Calculated properties

Formula; System; Method; Distance between the central Ga and the leaving P [Å]; Unsigned wavenumber of the imaginary mode [cm^-1]
TS2 for cleavage of the Ga–P bond of the GaP model cluster Ga(OH)2(H2O)-PH2 by HF in water; "2 further explicit waters, etchant at 1 mol/L, a path on which the metal first binds the new group; at this point: H transfer"; B3LYP-D4/C-PCM; 2.358; 1153
third transition state (TS3) in the mechanism by which HF breaks the Ga–P bond of Ga(OH)2(H2O)-PH2 (a cluster representing GaP) in water; "2 further explicit waters, etchant at 1 mol/L, a path on which the metal first binds the new group; at this point: Ga-P breaks"; B3LYP-D4/C-PCM; 3.126; 47